[PBEsol on rescaled r2SCAN geometries] MoN (Pnma), Ar trapped at a vacancy of Mo, Ar next to 6 N and 8 Mo (remark: not checked against measurements; the small cell strains the interstitial, raising its energy): binding energy of interstitial argon to the vacancy excluding ZPE (positive for attraction) = 5.51 eV, Ar–vacancy binding energy (relative to interstitial Ar, positive for attraction, with r2SCAN ZPE correction) = 5.50 eV
[r2SCAN+rVV10 on rescaled r2SCAN geometries] Ta (Im-3m), Ar trapped at a vacancy, Ar next to 9 Ta (remark: not checked against measurements): binding energy of interstitial argon to the vacancy excluding ZPE (positive for attraction) = 4.48 eV, Ar–vacancy binding energy (relative to interstitial Ar, positive for attraction, with r2SCAN ZPE correction) = 4.51 eV
[r2SCAN+rVV10 on rescaled r2SCAN geometries] WN (Pm-3m), Ar trapped at a vacancy of N, Ar next to 4 W and 8 N (remark: not checked against measurements; the lowest interstitial has a host atom off its site, which may take a high barrier to reach; in the undisturbed crystal it would dissolve less, bind to vacancies much more strongly and perhaps move faster; the small cell strains the interstitial, raising its energy): binding energy of interstitial argon to the vacancy excluding ZPE (positive for attraction) = 3.62 eV, Ar–vacancy binding energy (relative to interstitial Ar, positive for attraction, with r2SCAN ZPE correction) = 3.62 eV
[RPBE on rescaled r2SCAN geometries] cubic ScAl (Pm-3m), bound Ar–vacancy pair, with the vacancy on the Al site,, Ar coordinated by 8 Sc and 1 Al (remark: not checked against measurements): binding energy of interstitial argon to the vacancy excluding ZPE (positive for attraction) = 3.22 eV, Ar–vacancy binding energy (relative to interstitial Ar, positive for attraction, with r2SCAN ZPE correction) = 3.23 eV
[r2SCAN meta-GGA] trigonal Ni₂Al₃ (P-3m1), bound Ar–vacancy pair, with the vacancy on the Al site,, lowest inequivalent Al site, Ar nearest neighbours: 5 Al, 2 Ni, host Ni off its lattice sites (remark: not checked against measurements; includes the vacancy's move to another kind of site): binding energy of interstitial argon to the vacancy excluding ZPE (positive for attraction) = 3.49 eV, ZPE-corrected binding energy of interstitial argon to the vacancy (positive for attraction) = 3.50 eV